First-principles data

Calculations on ordered Sn0.25Si0.75C (P3m1) with GGA-PBE yield a volume of 11.9 A^3/atom.